Q: What does r²SCAN+rVV10 give for Ba4SbAsO in I4mm, tetragonal?
A: The density of states effective mass for electrons is 0.32 m₀, the N_C (300 K) is 4.6e+18 per cm³, the gap to the next-higher conduction band is 0.38 eV, the effective hole mass is 0.39 m₀, the m_dh* is 0.86 m₀ and the valence band effective density of states N_v at 300 K is 2e+19 per cm³.

Q: What does r2SCAN give for Ca2Ga5Ge in Cmcm, orthorhombic?
A: The E_f is -0.46 eV atom⁻¹.

Task: estimate the r²SCAN+rVV10 result for Y8GaTe4Se3 in R-3m, rhombohedral.
Answer: atomic volume 26.6 Å3/atom

Task: estimate the r2SCAN result for ZrCo8Zn3 in P3m1, trigonal.
Answer: average Zr Bader charge 1.56 e, average Co Bader charge -0.28 e and average Zn Bader charge 0.22 e

Q: What does r²SCAN+U+rVV10 give for CuMn3O8 in R-3m, rhombohedral?
A: The E_f is -1.38 eV atom⁻¹.

Task: estimate the r²SCAN+rVV10 result for SbNS in P21/c.
Answer: C46 -1.1 GPa

Task: estimate the r2SCAN result for hexagonal WSi2 in P6222.
Answer: in-plane (ab) electron effective mass 0.41 m₀ and electron mass parallel to the c-axis 0.37 m₀

Q: What does r²SCAN + SOC give for C17H14AgClN2O5 in P21/m, monoclinic?
A: The spin splitting ΔE_VB is 0.00 meV, the coefficient α of the SOC-induced valence-band spin splitting is 0.00 eV Å, the spin splitting of the conduction band is 0.00 meV and the conduction-band spin-splitting coefficient α is 0.00 eV Å.